Calculated properties

hexagonal V4C2PS (space group P-6m2) | r²SCAN | ρ(300 K) 35.3 μΩ cm
tetragonal Na2MnGeS4 (space group I-4) | PET-OMat-S (machine-learned potential) | mean atomic volume 24.1 A^3/atom